bare tetragonal SrTiO3(001), SrO-ended, ordered monolayer of the carboxylic acid C13H26O2 (R-COOH → RCOO* + H*, R = dodecyl, H* on a surface anion), packing density 3.3 molecules/nm², 1 per supercell by r2SCAN+rVV10 on rev-vdW-DF2 geometries (remark: not checked against measurements) → per-molecule reaction energy ΔE_r (from the uncoated surface and gaseous reactant, ΔE_r < 0 favorable) -3.38 eV